Calculated properties

Compound, Space group, System, Functional, Remark, Result
carborundum, "P63mc, no. 186", "(0001) cleavage through a layer of interstitial H, 4H polytype, H coverage 12.2 nm⁻² (1 per primitive surface cell), charge-neutral cell, cleaved between atomic planes spaced 1.89 Å apart, one face Si-terminated and the other C-terminated", r2SCAN meta-GGA, not checked against measurements; the guests by themselves already part the crystal, "peak tensile stress in unrelaxed cleavage 0.59 GPa; change in peak cohesive stress (σ_max − σ_max,pure)/σ_max,pure -99.0 %"
barium metatitanate, "P4mm, no. 99", "(100) cleavage, tetragonal perovskite structure, cut between atomic planes 1.99 Å apart, with Ti and O outermost on one side and Ba and O on the other", PBEsol on rescaled r2SCAN geometries, "not checked against measurements; in r2SCAN the structure is unstable, or nearly so, even before it's strained", maximum traction under rigid separation (estimated at the r2SCAN peak-traction opening) 17.9 GPa
common salt, "Fm-3m, no. 225", "(111) cleavage, complementary Na- and Cl-terminated surfaces, initial interplanar distance 1.62 Å at the cleavage plane", r2SCAN+rVV10 on r2SCAN geometries, not checked against measurements; may be of another magnetic state, maximum traction under rigid separation (estimated at the r2SCAN peak-traction opening) 12.7 GPa